First-principles data

- Ag3AuHg2O8 (P-1, triclinic): HSE12 (remark: doubtful: it includes the strain energy of another functional's geometry) mixing energy relative to Ag2HgO4 and Au2HgO4 in the I41/a structure -2.186 meV atom⁻¹
- AgAu3Hg2O8 (P-1): HSE06 (remark: doubtful: it includes the strain energy of another functional's geometry) mixing energy relative to Ag2HgO4 and Au2HgO4 in the I41/a structure -2.760 meV atom⁻¹